Calculated properties

ZrNiAg in No. 129 by DFT-r2SCAN -> unscreened plasma energy of free electrons 3.97 eV, least unscreened plasma energy over polarisations 3.32 eV, lowest plasmon 12.09 eV, sunlight absorbed by an opaque piece 49 %, daylight through a 10 nm film 19 %, width of hyperbolic range 0.00 eV